Crystal	Space group	Theory	ΘD (elastic) [K]
SrPbTi2O6	Fm-3m	DFT-PBE	556.3